Simulation summary

orthorhombic MoSSe [Pnma], 2D form, 1 ML
functional: r2SCAN+D3(BJ)-ATM
ionization energy: 5.81 eV

orthorhombic ordered Ge<sub>0.5</sub>Si<sub>0.5</sub>O<sub>2</sub> [Pmn2<sub>1</sub>], (100) surface, 4.1 Å slab
functional: GGA-PBEsol
ionization energy: 7.20 eV

trigonal ordered In<sub>0.5</sub>Sc<sub>0.5</sub>N [P3m1], (11-20) surface, 3.5 Å slab
functional: GGA-PBEsol
ionization energy: 4.54 eV

Bi<sub>4</sub>Sb<sub>2</sub>Te<sub>9</sub>, 2D form
functional: r²SCAN
ionization energy: 5.35 eV

aluminum arsenide (AlAs), (110) thin film, ca. 10 Å thick, outermost arsenic exchanged for antimony
functional: GGA-PBEsol
ionization energy: 4.77 eV

trigonal Ga<sub>2</sub>NAs [P3m1], (11-20) surface, 7.3 Å slab
functional: GGA-PBE
ionization energy: 4.98 eV

orthorhombic ordered ZnS<sub>0.2</sub>Se<sub>0.6</sub>Te<sub>0.2</sub> [Imm2], (010) surface, 4.0 Å slab
functional: GGA-PBE
ionization energy: 5.20 eV

monoclinic BiSb<sub>3</sub>Te<sub>6</sub> [Pm], 2D form, 2 monolayers
functional: PBEsol+D3(BJ)
ionization energy: 4.80 eV